compound & case & theory & remark & hole effective mass m$_h$* harmonically averaged over directions [m_0] \\
\hline
tetragonal calcium titanate & [110] axis strained uniaxially by -0.75% & DFT (r2SCAN) & doubtful & 1.902 \\
orthorhombic potassium niobate & pressurized to 10 GPa & mTASK & doubtful & 1.446 \\